DFT results

- the reaction NH3* + I* → NH2* + HI* on Si/Ti-terminated Ti5Si3(0001): rev-vdW-DF2 (remark: not checked against measurements; the program warned about an electronic state) reaction energy with each species adsorbed separately 1.78 eV
- product complex of the gas-phase silylation Ru(CH2CHCH2)2(cod) + SiH4 → Ru(CH2CHCH2)(SiH3)(cod) + CH3CHCH2, singlet; cod: 1,5-cyclooctadiene: PBE0-D3(BJ)//ωB97X-D3(BJ) (remark: not checked against measurements) enthalpy minus the summed enthalpies of the isolated reactants, all at 298 K -41.5 kJ mol⁻¹